crystal & symmetry & case & functional & result \\
\hline
CeNi9Si2 & I41/amd & - & rMS-RPBEl & DOS within ~0.4 eV of EF 1.127 states/eV per atom \\
V2W & I4/mmm & neutral V vacancy, 27-atom cell & r2SCAN & DOS within ~0.4 eV of EF 1.197 states/eV per atom \\
C2RhU2 & #139 & substitutional B impurity at the C site (B_C), 1 in 10 & BEEF-vdW & DOS within ~0.4 eV of EF 1.454 states/eV per atom; spin polarization near the Fermi level 61.84 %; total spin magnetic moment of the cell 10.93 Bohr magnetons; maximum spin magnetic moment on a single atom 1.205 Bohr magnetons \\
Zr2Si (dizirconium silicide) & #140 & substitutional Pb impurity at the Si site (Pb_Si), 1 in 8 & r2SCAN & DOS within ~0.4 eV of EF 0.534 states/eV per atom \\
Sb2ScY & #166 & - & optB88-vdW & DOS within ~0.4 eV of EF 0.175 states/eV per atom \\
IrNiSi & P4/nmm & - & r2SCAN & DOS within ~0.4 eV of EF 0.787 states/eV per atom \\
B4VZr & #191 & substitutional Nb impurity at the Zr site (Nb_Zr), 1 in 4 & WC & DOS within ~0.4 eV of EF 0.372 states/eV per atom \\
F5SrW & #15 & substitutional O impurity at the F site (O_F) (site 3 of 3), 1 in 20 & PBEsol & DOS within ~0.4 eV of EF 0.637 states/eV per atom \\
GePd2 & #157 & substitutional Au impurity at the Pd site (Au_Pd) (11-fold site), 1 in 18 & HSE06 & DOS within ~0.4 eV of EF 0.150 states/eV per atom \\
SnTe4Y4 & #12 & - & LDA & DOS within ~0.4 eV of EF 0.168 states/eV per atom \\
NbRu2Ta3W2 & #25 & neutral Nb-on-W antisite (Nb_W), 32-atom cell & PBEsol & DOS within ~0.4 eV of EF 0.576 states/eV per atom \\
Al3Ca3Sn2Zn & #157 & substitutional In impurity at the Sn site (In_Sn), 1 in 12 & HISS & DOS within ~0.4 eV of EF 0.270 states/eV per atom \\
C2HfSi2Ti3 & #6 & neutral missing C atom (v_C) (next to 1 Hf and 5 Ti), 32-atom cell & r²SCAN+SOC & DOS within ~0.4 eV of EF 0.497 states/eV per atom \\
Ir3Ni & #47 & - & TM & DOS within ~0.4 eV of EF 1.156 states/eV per atom \\
AlCr4W & #216 & substitutional Sb impurity at the Cr site (Sb_Cr), 1 in 16 & vdW-DF-C09 & DOS within ~0.4 eV of EF 0.663 states/eV per atom \\
AlCo2W & #123 & substitutional Mo impurity at the W site (Mo_W), 1 in 8 & HSE03 & DOS within ~0.4 eV of EF 0.259 states/eV per atom \\
C5HfNb3W & #160 & neutral Hf-on-Nb antisite (Hf_Nb) (site 1 of 3), 40-atom cell & rev-vdW-DF2 & DOS within ~0.4 eV of EF 0.319 states/eV per atom \\
HfIn6Zr5 & #71 & substitutional Ta impurity at the Zr site (Ta_Zr) (site 3 of 3), 1 in 15 & GAM & DOS within ~0.4 eV of EF 0.725 states/eV per atom \\
Ag6InSb & #187 & substitutional Cd impurity at the Ag site (Cd_Ag) (site 1 of 2), 1 in 18 & SOGGA & DOS within ~0.4 eV of EF 0.292 states/eV per atom \\
CoLi9Mg2O3 & #164 & - & r²SCAN-L & DOS within ~0.4 eV of EF 0.401 states/eV per atom; spin polarization near the Fermi level -43.94 %; maximum spin magnetic moment on a single atom 1.716 Bohr magnetons \\
Al5Rh & #140 & neutral missing Al atom (v_Al) (2-fold site), 48-atom cell & SCAN+rVV10 & DOS within ~0.4 eV of EF 0.349 states/eV per atom \\
AuBiOS & #67 & neutral H at an interstitial site (H_i), 32-atom cell & OFR2 & DOS within ~0.4 eV of EF 0.098 states/eV per atom \\
AuH3Ti3 & #223 & neutral C at an interstitial site (C_i), 28-atom cell & r2SCAN & DOS within ~0.4 eV of EF 0.474 states/eV per atom \\
Cu6PtZn & #123 & substitutional Hg impurity at the Zn site (Hg_Zn), 1 in 4 & r2SCAN & DOS within ~0.4 eV of EF 0.280 states/eV per atom \\